Simulation summary

Compound	Case	Functional	Remark	¹³⁹La isotropic hyperfine coupling constant [MHz]	¹³⁹La dipolar hyperfine term A_dip (A∥ = A_iso + 2A_dip) [MHz]
A-La2O3	missing oxygen atom neighboring zirconium substituting for lanthanum, charge 0, spin 1/2, on the O site with 4 La at a mean 2.39 Å, about Cs symmetry, nucleus: La with 6 O at 2.37 to 2.78 Å, 3.51 Å from the atom with the most spin, mean of 2 alike	PBEsol on HSE06 geometries	hardly checked against measurements for such a metal; this charge is never the stable one; the orbital term is left out, and may be large; the isotropic part lacks core polarization	9.13	-4.26